Calculations on B on Si's site in α-quartz SiO2 in P3221 (charge 0, spin 1/2, about C1 symmetry, nucleus: B with 3 O at 1.37 Å, part of the defect, 2.39 Å from the atom with the most spin) with PBEsol on HSE06 geometries yield an isotropic ¹¹B hyperfine coupling constant of -1.06 MHz, a ¹¹B anisotropic hyperfine constant b (A∥ = a + 2b) of 1.08 MHz, a CQ(¹¹B) of 3.04 MHz and a N↑ − N↓ in the atom's Voronoi cell of -0.003 electrons.
With r²SCAN, we obtain for an In atom (bonded to 5 O; 3.73 Å from the defect) at interstitial H (charge -1; as H on metal; nearest metals In at 1.8 Å, Zn at 2.0 Å, In at 2.2 Å, In at 2.7 Å and Zn at 2.8 Å) in amorphous InGaZnO4 (remark: such values missed their lab check, which had only other elements; a learned potential made the glass; usually not the lowest form at this charge) a C_Q(¹¹⁵In) of -136 MHz and an asymmetry parameter of the nuclear quadrupole interaction of 0.74.
Calculations on the reaction Mo(C6H6)2 → Mo(C6H6)* + C6H6 on amorphous HfO₂ with 6.7 OH/nm² (1.19 nm² cell, gas at 10 Pa) with transition-state theory on optB88-vdW//r2SCAN+rVV10 (remark: r2SCAN+rVV10 missed its lab check on sticking probabilities; a lower path may exist; a structure isn't fully relaxed; one patch of a glass that a learned potential made; the saddle covers only part of the step; the saddle may be that of another motion) yield a log10(net TOF / s⁻¹) at 150 °C, without competing reactions of -6.4, a log10(net TOF / s⁻¹) at 250 °C, without competing reactions of -4.2, a log10(net TOF / s⁻¹) at 350 °C, without competing reactions of -3.4 and a log10(net TOF / s⁻¹) at 450 °C, without competing reactions of -2.9.